With RPBE, we obtain for grain boundary diffusion of B along the Σ5 (310)[001] symmetric tilt grain boundary in fcc Rh (remark: the same calculation in r2SCAN missed its lab check) an energy of B in the substitutional position above its ground-state configuration there of 1.30 eV and an energy of the B interstitial relative to the lowest-energy B configuration there of 0.00 eV.